At the HSE06 level, the (11-20) surface of TlAsF6 (R-3) (11.3 Å film) shows an electron affinity χ of 3.32 eV.